First-principles data

[hybrid DFT (HSE06)] GaHgSbTe (Pmn2₁): theoretical direct band gap = 0.25 eV, theoretical band-gap energy (incl. SOC) = 0.00 eV, crystal density = 6.77 g/cm³, energy relative to the most stable decomposition products = -1 meV/atom
[band alignment (HSE06, as a correction to r2SCAN+rVV10)] cubic perovskite barium titanate (211) surface (remark: the crystal distorts in a learned potential): CBM energy above the H⁺/H₂ level at pH 7 (HSE06) = 0.43 eV, band-edge overpotential for oxygen evolution χ(O₂) at pH 7 (HSE06) = 1.58 eV, min(HER margin, OER margin) at pH = 7 (HSE06, most stable surface) = 0.43 eV
[hybrid DFT (HSE06)] ZrTi2O6 (P-31m): theoretical direct band gap = 4.49 eV, theoretical band-gap energy (incl. SOC) = 4.29 eV
[DFT (r2SCAN)] Cu2ZnSiS4 (Pmn21): crystal density = 4.04 g/cm³, energy relative to the most stable decomposition products = -15 meV/atom, cohesive energy per atom = 3.89 eV per atom [observed: density = 3.94 g/cm³ (orthorhombic wurtz-stannite, observed)]
[HSE06 with spin-orbit coupling] Bi₁₅SbO₂₄ (P1): HSE06+SOC band gap = 3.09 eV, spin splitting at the top of the valence band with the HSE06 hybrid functional = 1 meV, coefficient of the k-linear term in the valence-band-edge spin splitting calculated with HSE06 = 0.10 eV Å, HSE06 Rashba fraction of the VBM spin texture = 80 %, proportion of spin along one axis at the top of the valence band (HSE06 functional) = 76 %, HSE06 overall share of valence-band-edge spins along a single axis = 76 %
[hybrid DFT (HSE06)] Cu₂ZnSnS₄ (CZTS) (I4̄): theoretical direct band gap = 1.34 eV, theoretical band-gap energy (incl. SOC) = 1.33 eV
[r2SCAN+rVV10] HgBeSe2 (I-42d), (102) surface: ionization energy = 5.9 eV
[HSE06, as a correction to r2SCAN+rVV10] ZnC₄N₂H₁₄Cl₄ (010) surface (P2₁/c) (remark: the crystal distorts in a learned potential): ionisation potential at the HSE06 level = 7.67 eV, electron affinity χ calculated with HSE06 = 2.27 eV